Simulation summary

Q: What does r2SCAN+rVV10 give for neutral v_Ga in HgGa4Sb4Te in No. 160?
A: The change of the net moment by a vacancy is 0.00 μB.

Task: estimate the r2SCAN+rVV10 result for neutral v_Hg in Hg4CdGa2Te8 in No. 119.
Answer: change of the net moment by a vacancy 0.00 μB

Task: estimate the r2SCAN+rVV10 result for neutral v_Ag in Ag2SiSeS2 in No. 44.
Answer: change of the net moment by a vacancy 0.00 μB

Task: estimate the r2SCAN meta-GGA result for a neutral O vacancy in NaErTi2O6 in Pmn21 (remark: 4f moments left out).
Answer: change of the net moment by a vacancy 1.47 μB

Q: What does r2SCAN meta-GGA give for neutral v_S in wurtzite-stannite copper cadmium germanium sulfide in No. 31?
A: The change of the net moment by a vacancy is 0.00 μB.

Q: What does r2SCAN+rVV10 give for a neutral Ag vacancy in Ag2AsSe3 in Imm2?
A: The change of the net moment by a vacancy is 0.00 μB.

Q: What does r2SCAN+rVV10 give for neutral Va_In in wolframite-type indium vanadate?
A: The change of the net moment by a vacancy is 1 μB.

Task: estimate the r2SCAN meta-GGA result for a neutral O vacancy in Sr2Ru3O8 in C2/m.
Answer: change of the net moment by a vacancy 0.00 μB

Task: estimate the r2SCAN+U result for neutral v_Mo in MgMo2O4 in No. 227.
Answer: change of the net moment by a vacancy 0.00 μB

Q: What does GGA-PBEsol give for neutral v_Ga in CuPt-ordered Ga0.5Al0.5As?
A: The change of the net moment by a vacancy is 0.00 μB.

Task: estimate the r2SCAN meta-GGA result for neutral v_Co in FeCo5 in No. 164.
Answer: change of the net moment by a vacancy -1.87 μB

Task: estimate the r2SCAN meta-GGA result for neutral v_N in zinc-blende boron nitride.
Answer: change of the net moment by a vacancy 1 μB